| Formula | Space group | Theory | Remark | Result |
|---|---|---|---|---|
| KLiO | F-43m | MACE-MPA-0+D3(BJ) (machine-learned potential) | doubtful: the cell is unstable against strain in DFT | elastic stiffness coefficient c11 82.49 GPa; elastic stiffness coefficient c12 20.73 GPa; elastic stiffness coefficient c44 -69.48 GPa |
| hexagonal Au3Zr | P6_3/mmc | PET-MAD-S 1.6 (machine-learned potential) | - | elastic stiffness coefficient c11 120.3 GPa; elastic stiffness coefficient c12 125.0 GPa; elastic stiffness coefficient c13 95.96 GPa; elastic stiffness coefficient c33 228.8 GPa; elastic stiffness coefficient c44 47.48 GPa |
| tetragonal In6Pt | P4/mmm | SevenNet-0 (machine-learned potential) | - | elastic stiffness coefficient c11 60.39 GPa; elastic stiffness coefficient c12 45.29 GPa; elastic stiffness coefficient c13 45.31 GPa; elastic stiffness coefficient c33 60.90 GPa; elastic stiffness coefficient c44 -2.05 GPa |
| cubic P4Sn3 | P-43m | PET-OMAD-S (machine-learned potential) | - | elastic stiffness coefficient c11 -12.12 GPa; elastic stiffness coefficient c12 -41.54 GPa; elastic stiffness coefficient c44 -87.93 GPa |
| rhombohedral KH3N3C3O3Cl | R3m | MACE-MPA-0 (machine-learned potential) | - | elastic stiffness coefficient c11 24.07 GPa; elastic stiffness coefficient c12 25.50 GPa; elastic stiffness coefficient c13 14.60 GPa; elastic stiffness coefficient c33 28.63 GPa; elastic stiffness coefficient c44 2.02 GPa |
| tetragonal AgPt2Sc | P4/mmm | PBEsol | doubtful: the cell is unstable against strain in DFT | elastic stiffness coefficient c11 172.5 GPa; elastic stiffness coefficient c12 188.3 GPa; elastic stiffness coefficient c13 132.4 GPa; elastic stiffness coefficient c33 268.7 GPa; elastic stiffness coefficient c44 78.59 GPa |
| hexagonal BrF2Rb | P6_3/mmc | SevenNet-0 (machine-learned potential) | - | elastic stiffness coefficient c11 17.74 GPa; elastic stiffness coefficient c12 10.87 GPa; elastic stiffness coefficient c13 16.33 GPa; elastic stiffness coefficient c33 52.43 GPa; elastic stiffness coefficient c44 0.22 GPa |
| cubic Al8CuPt3 | Pm-3m | EAM (force field) | - | elastic stiffness coefficient c11 114.1 GPa; elastic stiffness coefficient c12 83.14 GPa; elastic stiffness coefficient c44 -12.24 GPa |
| tetragonal Cu2IrTi | P4/nmm | PBEsol | doubtful: the cell is unstable against strain in DFT | elastic stiffness coefficient c11 194.5 GPa; elastic stiffness coefficient c12 227.1 GPa; elastic stiffness coefficient c13 142.3 GPa; elastic stiffness coefficient c33 301.5 GPa; elastic stiffness coefficient c44 81.67 GPa |
| hexagonal GeSiW | P-62m | PET-OMat-S (machine-learned potential) | doubtful: the cell is unstable against strain in DFT | elastic stiffness coefficient c11 229.7 GPa; elastic stiffness coefficient c12 176.4 GPa; elastic stiffness coefficient c13 99.09 GPa; elastic stiffness coefficient c33 230.2 GPa; elastic stiffness coefficient c44 -124.6 GPa |
| SrMgSi | P42/mmc | PET-OMat-S (machine-learned potential) | - | elastic stiffness coefficient c11 66.32 GPa; elastic stiffness coefficient c12 30.69 GPa; elastic stiffness coefficient c13 13.01 GPa; elastic stiffness coefficient c33 70.94 GPa; elastic stiffness coefficient c44 -8.55 GPa |
| cubic AlCuGaNi | F-43m | SevenNet-l3i5 (machine-learned potential) | - | elastic stiffness coefficient c11 135.2 GPa; elastic stiffness coefficient c12 140.7 GPa; elastic stiffness coefficient c44 51.19 GPa |
| trigonal Cu2Se2Sr | P-3m1 | PBEsol | doubtful: the cell is unstable against strain in DFT | elastic stiffness coefficient c11 119.1 GPa; elastic stiffness coefficient c12 45.93 GPa; elastic stiffness coefficient c13 42.14 GPa; elastic stiffness coefficient c33 121.7 GPa; elastic stiffness coefficient c44 -30.94 GPa |
| cubic BaLu2Se4 | Fd-3m | MACE-MPA-0 (machine-learned potential) | - | elastic stiffness coefficient c11 38.43 GPa; elastic stiffness coefficient c12 46.30 GPa; elastic stiffness coefficient c44 3.43 GPa |
| TaSi | P-6m2 | PBEsol | doubtful: the cell is unstable against strain in DFT | elastic stiffness coefficient c11 160.2 GPa; elastic stiffness coefficient c12 224.1 GPa; elastic stiffness coefficient c13 171.1 GPa; elastic stiffness coefficient c33 362.9 GPa; elastic stiffness coefficient c44 140.7 GPa |
| TaCu | P4/nmm | PET-OMat-S (machine-learned potential) | doubtful: the cell is unstable against strain in DFT | elastic stiffness coefficient c11 126.0 GPa; elastic stiffness coefficient c12 206.2 GPa; elastic stiffness coefficient c13 148.3 GPa; elastic stiffness coefficient c33 222.7 GPa; elastic stiffness coefficient c44 64.99 GPa |
| cubic CuGeSn | F-43m | LDA | - | elastic stiffness coefficient c11 128.7 GPa; elastic stiffness coefficient c12 72.57 GPa; elastic stiffness coefficient c44 0.23 GPa |
| GaSb3N3As | P3m1 | PBEsol | doubtful: the cell is unstable against strain in DFT | elastic stiffness coefficient c11 74.10 GPa; elastic stiffness coefficient c12 51.98 GPa; elastic stiffness coefficient c13 21.33 GPa; elastic stiffness coefficient c33 43.88 GPa; elastic stiffness coefficient c44 -52.45 GPa |
| cubic Hg3PtSn8 | Pm-3m | SevenNet-l3i5 (machine-learned potential) | - | elastic stiffness coefficient c11 32.69 GPa; elastic stiffness coefficient c12 26.82 GPa; elastic stiffness coefficient c44 -0.43 GPa |
| LaSc2O4I | P4/mmm | HSE06 | doubtful: the cell is unstable against strain in DFT | elastic stiffness coefficient c11 201.8 GPa; elastic stiffness coefficient c12 70.74 GPa; elastic stiffness coefficient c13 18.89 GPa; elastic stiffness coefficient c33 89.06 GPa; elastic stiffness coefficient c44 -12.68 GPa |
| tetragonal Al3Ga2Zr | P-4m2 | PBEsol | doubtful: the cell is unstable against strain in DFT | elastic stiffness coefficient c11 145.3 GPa; elastic stiffness coefficient c12 39.54 GPa; elastic stiffness coefficient c13 62.79 GPa; elastic stiffness coefficient c33 190.1 GPa; elastic stiffness coefficient c44 -31.36 GPa |
| trigonal C9GeSn2 | P3m1 | SevenNet-l3i5 (machine-learned potential) | - | elastic stiffness coefficient c11 512.6 GPa; elastic stiffness coefficient c12 194.8 GPa; elastic stiffness coefficient c13 9.91 GPa; elastic stiffness coefficient c33 67.88 GPa; elastic stiffness coefficient c44 -8.66 GPa |
| tetragonal CuPd3Zn2 | P4/mmm | HSE12s | doubtful: the cell is unstable against strain in DFT | elastic stiffness coefficient c11 139.6 GPa; elastic stiffness coefficient c12 159.2 GPa; elastic stiffness coefficient c13 120.7 GPa; elastic stiffness coefficient c33 195.2 GPa; elastic stiffness coefficient c44 70.31 GPa |
| Pb2NbO4 | I4/mmm | MACE-MPA-0 (machine-learned potential) | - | elastic stiffness coefficient c11 200.9 GPa; elastic stiffness coefficient c12 52.16 GPa; elastic stiffness coefficient c13 65.95 GPa; elastic stiffness coefficient c33 127.7 GPa; elastic stiffness coefficient c44 -240.5 GPa |